{"formula": "bare (0001) surface of β-Si3N4 in a reconstructed form", "case": "one impact of a neutral 50 eV Ar atom, incident along the normal, on a line that passes 0.67 Å from N 0.5 Å below the top and 1.64 Å from Si 0.9 Å below the top, slab at 0 K, depths below the host's highest atom, negative above it", "xc": "r2SCAN molecular dynamics", "remark": "one trajectory, not a mean", "ΔE_pot at 31.3 fs [eV]": 18.22, "ΔE_pot at 58.4 fs [eV]": 31.16, "ΔE_pot at 127.4 fs [eV]": 22.27, "ΔE_pot at 168.5 fs [eV]": 20.41, "ΔE_pot at 207.4 fs [eV]": 17.79, "ΔE_pot at 248 fs [eV]": 15.76}